bismuth cluster (n = 5) on a bare alpha-phase Al$_{2}$O$_{3}$(0001) substrate (unreacted with the surface) was studied in rev-vdW-DF2 (remark: the same calculation in r2SCAN+rVV10 missed its lab check; the flat form isn't level), where its energy of the heaped or upright form less the flat-lying form equals -0.04 eV.